Formula, Symmetry, Case, Theory, Remark, Result
Ta2LuYO8, "P2, No. 3", "Li_i^{0} defect, relative to the pure elements, supercell of 24 atoms", GGA-PBE, -, formation energy 0.82 eV
rock-salt MgS, Fm-3m, "neutral Li interstitial, 32-atom cell, S-rich", SCAN, doubtful, formation energy 2.30 eV
ordered Ga0.4Al0.6P0.8As0.2 (11-20) surface, "R3m, No. 160", 7.8 Å thick, r2SCAN+rVV10, -, EA 4.29 eV
Si3C, "P-4m2, No. 115", "Al_Si defect (next to 4 Si), Al doping level: 8.33%", WC, -, average DOS within approximately ±0.4 eV of the Fermi level 0.202 states/eV per atom